Computed values

[r²SCAN+rVV10] W(110) clean surface, reaction SiH4 → SiH3* + H* (dissociative adsorption), 1.13 nm² cell (remark: this method missed its lab check on barriers): activation barrier relative to the adsorbed state = 0.02 eV, transition-state energy relative to the separated reactants = -3.12 eV, reverse barrier = 0.40 eV
[PBEsol on r²SCAN+rVV10 geometries] a free-standing (0001) film of 6 cation layers cut from wurtzite (P63mc) AlN, 2×2 cell, with 2 × (OH⁻ added on the positive face and H⁺ added on the negative face) per 33 Å² cell (remark: not checked against measurements; unsure, as the film's gap is nearly or fully closed in r2SCAN+rVV10; includes the effect of the field from its faces' net charge): surface excess energy per unit area relative to the parent crystal and gaseous H2O at 0 K, averaged over both sides = 0.889 J m-2, formation energy from bulk wurtzite (P63mc) and free H2O molecules at 0 K = 154.1 meV per cation, formation energy per pair of surface charges from the clean film and H2O (negative when energetically favoured) = -5.664 eV
[hybrid DFT (HSE06)] diamond-cubic Ge (Fd-3m), Sn on Ge's site next to interstitial H, net spin 1 μB at charge 0 and 0 μB at charge -1 (remark: one charge is never the lowest (negative U)): mass-weighted displacement ΔQ between charge states 0 and -1 = 2.42 amu^½ Å, peak atomic displacement for the 0/-1 charge-state pair = 0.14 Å
[HSE06+rVV10 on r²SCAN+rVV10 geometries] lone Ga atom on a substrate-free pristine 1T-HfS2 single layer, where it lands, in a periodic sheet of 48 atoms (remark: the spin state depends on the k-mesh): top filled electronic level, measured from the vacuum level on the side where the atom sits = -4.84 eV, LUMO energy relative to the vacuum level on the atom's side = -4.59 eV
[r²SCAN+rVV10] a rearranged form of α-cristobalite SiO2(101) with NH2, after replacing 0.6 NH2 per nm² by Cl, 1.63 nm² cell (remark: the surface is metastable, as it has a lower form): change in the vacuum level from the unmodified surface, with potentials aligned deep in the slab = 0.28 eV
[harmonic transition-state theory on RPBE//rev-vdW-DF2] reaction Ru(dmpd)2* → Ru(dmpd)* + dmpd* on Ru(0001), dmpd: 2,4-dimethylpentadienyl (remark: the saddle is mainly another motion than the bond's breaking; further bonds break past the saddle): log10 of the reverse rate coefficient in s⁻¹ per surface site at 300 °C, for unit coverages of the reacting species = -14.7, log10 of the fraction of gas-phase collisions with the surface that lead to reaction at 300 °C = -21.4
[DFT (LDA)] 8-formula-unit SrTiO3 perovskite supercell with 3 La substituted for Sr and 3 Al for Ti, one quasi-random cell, stress-free (remark: not checked against measurements): relative energy ΔE referenced to 0.625 perovskite SrTiO3 and 0.375 perovskite LaAlO3 = 29.0 meV per formula unit
[optB88-vdW//rev-vdW-DF2] OH* on Al-terminated θ-CuAl2(001), 1.46 nm² cell (remark: not checked against measurements; the surface itself rearranges; at best metastable in rev-vdW-DF2; may be far too high, as forms that rebuild the surface were set aside): average formation energy per adsorbate at a coverage of 16.4 nm⁻², relative to gas-phase H2O and H2 = -1.45 eV
[ωB97X-D3(BJ)] gaseous LaCl3(PH3), name: trichloro(phosphine)lanthanum: La–Cl distance (center to ligand) = 2.611 Å, d(La–P) = 3.007 Å, minimum bond angle θ(Cl–La–Cl) = 119 deg, widest Cl–La–Cl angle = 120 deg, narrowest Cl–La–P angle = 83 deg, largest chlorine–lanthanum–phosphorus bond angle = 89 deg
[DFT (LDA)] TiO2 in the rutile structure with 4 Ta in place of Ti and 1 vacant Ti site for every 16 formula units, lowest arrangement found, stress-free, space group F222, the ideal rutile cell's axes a ≤ b (remark: not checked against measurements; the rutile cell can't hold a distortion that may lower it; functionals disagree on whether it's polar; undoped rutile TiO2 comes out much too soft; includes local shifts around the defects): P_ion (formal charges) = 0.0 μC/cm2
[DFT (r2SCAN)] 4H-SiC (space group P6₃mc) in which Sn replaces 2.08% of the Si atoms (1.0×10²¹ cm⁻³), periodic array of neutral dopants, site beside 4 C (hexagonal), at the undoped r2SCAN lattice, site symmetry 3m (remark: not checked against measurements; another form is close in energy, and other methods may prefer it): relative change in lattice parameter c on relaxing the cell = 0.325 %, lattice strain perpendicular to the c axis upon cell relaxation = 0.329 %, fractional lattice constant change divided by dopant number density = 3.25 Å³, calculated band gap change due to dopant-induced lattice strain alone = 0.001 eV
[r²SCAN+rVV10] antipolar o-ZrO2 (Pbca) with 6.25% Y cation substitution compensated by 1.56% vacancies on the O sublattice, clamped to the polar phase's (111) plane at +3% biaxial strain, in its own lowest orientation, one quasi-random Zr30Y2O63 cell (remark: not checked against measurements): ΔE relative to the m-phase film = 35.0 meV per formula unit
[RPBE] O vacancy near the amorphous SiO2/amorphous InGaZnO4 interface, 0.8 Å into the amorphous InGaZnO4 from interface 1, total charge 0, reaction: among the atoms of the O vacancy + H2, a step that breaks Ga-H, In-O, In-O, In-Si and O-H and forms Ga-H, In-O, In-O and Si-H (remark: one path at one site in one model; not checked against measurements): formation energy of the initial state from the neutral site and gas-phase H2 = 0.21 eV, EFS relative to neutral site + H2(g) = 0.10 eV
[RPBE ΔSCF on r²SCAN+rVV10 geometries] pristine RuAl(110), surface Ru atom (bonded to H, 6 Al and 4 Ru; level with the adsorbate-free surface's top heavy atom) beside intact adsorbed AlEt3, coverage 1.00 per nm² (remark: its lab check passed, but had no case like this; its calibration, in a metal, may not carry over): Ru 3d5/2 binding energy (referenced to the Fermi level, calibrated to one measured line) = 278.67 eV
[ωB97M-V/SMD//B3LYP-D4 with 12 explicit outer waters] [MnF(OH)(H2O)4]⁺ dissolved in water, octahedral, quintet: total IAO charge on the outer water molecules = 0.37 e
[DFT (r2SCAN)] W on Ta's site in amorphous Ta2N, mean over sites (remark: not checked against measurements; a learned potential made the glass): site-substitution energy against elemental bulk W and Ta = 1.14 eV
[r²SCAN+rVV10] polar orthorhombic (Pca2_1) ZrO2, Gd on 6.25% of cation sites, Ge on 3.12% of cation sites, compensating O vacancies on 1.56% of O sites, stress-free, one quasi-random Zr29Gd2GeO63 cell, single domain, axis 1 the long one and 3 along the polarization as counted from fluorite: elastic constant C33 without internal-strain relaxation = 425 GPa
[HSE06-D3(BJ)//r²SCAN+rVV10 with a ωB97M-V cluster correction] Si(111):H (1 H per top Si), etch step (*Si)GeCl3 → *SiCl + GeCl2(g) (GeCl2 leaving), 1.15 nm² cell (remark: r2SCAN+rVV10 missed its lab check on barriers): reaction barrier = 1.26 eV, Ea,rev (from adsorbed products) = 0.98 eV
[B2GP-PLYP-D3(BJ)//ωB97X-D3(BJ)] the gas-phase dissociation TaCl3Br2 → TaCl3Br + Br (remark: not checked against measurements): bond dissociation energy at 0 K = 3.10 eV
[transition-state theory on HSE06-D3(BJ)//r²SCAN+rVV10] a-TiO2 (4.1 OH/nm²), reaction O-H* + TiCl4 → O-TiCl3* + HCl at a full inhibitor layer of butanethiol (bound by BuSH + OH* → C4H9S* + H2O; 2.7 per nm²), 1.46 nm² cell, gas at 10 Pa (remark: not checked against measurements; an unconfirmed saddle; one patch of a glass that a learned potential made; the separated products may be too high; with estimated vibrations): common logarithm of the net per-site reaction rate in s⁻¹ at 150 °C, competition from other reactions ignored = 1.9, common logarithm of the net per-site reaction rate in s⁻¹ at 250 °C, competition from other reactions ignored = 3.8, common logarithm of the net per-site reaction rate in s⁻¹ at 350 °C, competition from other reactions ignored = 4.2
[rev-vdW-DF2 with HSE06 band edges] zinc-blende gallium antimonide (#216), hydrogen-on-antimony substitution, with the pure elements as reservoirs (remark: an unsure finite-size correction; not checked against measurements): formation energy (EF = Eg/2) = 2.02 eV, most stable charge state with the Fermi level at midgap = -2 e
[HSE06 ΔSCF on r²SCAN geometries] amorphous In-Ga-Zn-O (In:Ga:Zn = 3:1:2), O atom (neighbours Zn at 2.03 Å (which has 4 O), In at 2.12 Å (6 O), In at 2.14 Å (5 O), Zn at 2.23 Å (4 O); 3.64 Å from the defect) at an O vacancy holding two H (charge 0; as two H on metals; the missing O was bonded to 2 In, 1 Ga and 1 Zn; nearest metals In at 2.1 Å, In at 2.1 Å, Ga at 2.3 Å, Zn at 2.8 Å and Ga at 3.3 Å) (remark: not checked against measurements; a learned potential made the glass; includes a lasting rearrangement of the glass): ΔBE(O 1s) relative to the O mean in the defect-free film = -0.31 eV
[RPBE] a 5-atom Cu cluster on Ta(110), lowest form found, unreacted with the surface (remark: the same calculation in r2SCAN+rVV10 missed its lab check): cluster binding energy per atom vs. separated adatoms on the surface (positive = bound) = 0.03 eV, adatom detachment energy (one atom, final state an isolated adatom) = -0.06 eV, E_form per atom (vs. bulk metal) = -0.25 eV, mean adsorption energy per atom relative to free atoms (positive = exothermic) = 3.28 eV, fragmentation energy into adsorbed clusters of 3 and 2 atoms = -0.02 eV
[DFT-PBEsol] (Mg, Hf) co-doped layered hexagonal GaN with 16.7% Mg and 16.7% Hf on the cation sites, layers held flat, stress-free, one quasi-random Ga32Mg8Hf8N48 cell (remark: not checked against measurements): ΔE vs. wurtzite (B4) = 214.7 meV per formula unit